Calculated properties

Calculations on BeCd₅Te₆ (P3m1, no. 156) (under biaxial strain of -2.4% in the (112̄0) plane) with r2SCAN yield a theoretical Eg^dir of 1.403 eV.